First-principles data

With r²SCAN+U, we obtain for Na2ZnU2(C2O4)6·4H2O [P-1] a ΔE_hull of 46 meV/atom and a ρ of 3.37 g/cm^3.
With r2SCAN, we obtain for Sr2Ag2TeSF2 [P4mm] an elastic tensor component C11 of 109 GPa, an elastic tensor component C12 of 30.3 GPa, an elastic tensor component C13 of 43.7 GPa, an elastic tensor component C33 of 71.9 GPa, an elastic tensor component C44 of 31.1 GPa and an elastic tensor component C66 of 23.1 GPa.
Calculations on tin(II) sulfate (SnSO4) [P-1] with HSE06 yield a calculated bandgap of 4.90 eV.
With r2SCAN, we obtain for YbHg3 [P63/mmc] a ⟨ε_2^inter⟩ (800–2500 nm) of 52.
With r²SCAN+U, we obtain for double perovskite Pr2CoTiO6 an AFM transition temperature T_N with 4f local moments omitted of 13 K, a mean-field transition temperature T_MF without 4f moments of 18 K, a Curie–Weiss temperature excluding 4f moments of -13 K, a magnon bandwidth of 3.3 meV and a maximum spin-wave velocity of 2.0 km/s.
With r²SCAN+rVV10, we obtain for Cs2Se5 [C2/m] a m_h* (3° from c) of 0.49 m₀, an effective mass of holes in the b direction of 0.68 m₀ and a m_h at 3° to the (100) plane normal of 1.2 m₀.
Calculations on CoFeAlSe4 [P4_122] with HSE06 yield a calculated bandgap of 1.78 eV.
With r²SCAN+U, we obtain for nickel fluosilicate (NiSiF6) [R-3] an average spin moment per Ni atom including induced moments of 2 Bohr magnetons.